Simulation summary

When the O adatom on Ru(101̄5) with 1.2 1,3-cyclohexadiene molecules per nm² preadsorbed (1.69 nm² cell, chd: 1,3-cyclohexadiene) is calculated with rev-vdW-DF2, the minimum adsorbate–surface O–Ru distance is 1.89 angstrom.